Calculated properties

[rev-vdW-DF2] the transition state for diffusion of B into the Ru(0001) surface, 1.7 B atoms/nm², between its most stable site up to 2.15 Å deep and that 2.15 to 4.3 Å deep: vibrational wavenumber of B in the frozen host (lower of two modes normal to the path) = 876 1/cm, B local vibrational mode (LVM) frequency, higher of two normal to the migration path, host frozen = 879 1/cm
[rev-vdW-DF2] subsurface interstitial B under the Ru/Si-terminated CsCl-type RuSi(110) surface, 1.4 B/nm², most stable site at a depth of 2.15–4.3 Å: vibrational wavenumber of B in the frozen host (lowest of its three modes) = 593 1/cm, vibrational wavenumber of B in the frozen host (intermediate mode of three) = 602 1/cm, B local vibrational mode (LVM) frequency, highest of three, host frozen = 880 1/cm